Computed values

MgGaAlSeS2Te [P1] was studied in DFT-LDA (remark: doubtful: it includes the strain energy of another functional's geometry), where its MgGaAlSe$_3$Te–MgGaAlS$_3$Te mixing energy (P1 endmembers as reference) equals 1.296 meV per atom.